compound & space group & case & functional & remark & result \\
\hline
monoclinic gallia & - & Au$_{Ga}$, Wyckoff position 4i, 6-fold coordinated by O, average bond length 2.00 Å & DFT (r2SCAN) & the spin is unsure & number of unpaired electrons in the +2 charge state 0.0; number of unpaired electrons in the +1 charge state 1; number of unpaired electrons in the -1 charge state 1; number of unpaired electrons in the -2 charge state 0.0; m$_{loc}$(Au), q = +1, PAW-sphere projection 0.37 μ_B; m$_{loc}$(Au), q = -1, PAW-sphere projection 0.55 μ_B \\
alpha-quartz SiO2 & P3221 & Re on Si's site, net spin 1 μB at charge 0 and 2 μB at charge -1, in a metastable form at charge -1 & DD-r2SCAN & a lower electronic state was found; such barriers missed their lab check, and real ones can be far lower & Marcus barrier for electron capture in charge state 0 0.49 eV \\